{"compound": "InAl2P3", "space_group": "R3", "system": "neutral P vacancy (site 3 of 4), 48-atom cell", "method": "r²SCAN", "calculated largest Eg near the Fermi energy [eV]": 1.193, "calculated HOMO-LUMO energy gap ΔEHL [eV]": 0.000}
{"compound": "CrRh2", "space_group": "I41/amd", "method": "PET-OMat-S (machine-learned potential)", "bulk elastic modulus [GPa]": 199}